Q: What does optB86b-vdW give for tetragonal In5Ti2 (P4/mbm, tetragonal)?
A: The DOS within ~0.4 eV of EF is 0.691 states/eV per atom.

Q: What does HSE06 hybrid DFT give for the tetragonal FeTi2 (110) surface (I4/mmm, tetragonal) (8.3 Å thick) (remark: doubtful: it includes the strain energy of another functional's geometry)?
A: The surface energy per unit area is 2.3 J m-2.